Calculated properties

* amorphous InGaZnO4 (cooled at 3 K/ps), nearest metal to an H on metal at an O vacancy holding two H (charge 0): HSE06 ΔSCF on r2SCAN geometries (remark: not checked against measurements; a learned potential made the glass; some sites include a lasting rearrangement of the glass) core-level In 3d binding-energy shift (relative to its element's mean in the defect-free film, highest of 5 sites where that is In) 0.51 eV, scatter (1σ) of the core-level In 3d binding-energy shift (over 5 sites where that is In) 0.32 eV